HSE06 on r²SCAN geometries run on non-crystalline InGaZnO4 formed by cooling at 3 kelvin per picosecond, Zn atom (bonded to 4 O; 3.60 Å from the defect) at interstitial H (charge -1; as a hydroxyl; nearest metals Ga at 2.4 Å, Zn at 2.5 Å, Ga at 2.5 Å, Zn at 2.7 Å and Zn at 2.8 Å) (remark: such values missed their lab check; a learned potential made the glass; it may ionize in a larger cell; metals trap two of the electrons, and in HSE06 such forms are almost never as stable as charge +1; includes a lasting rearrangement of the glass) finished: quadrupole coupling C_Q of ⁶⁷Zn = 12.2 MHz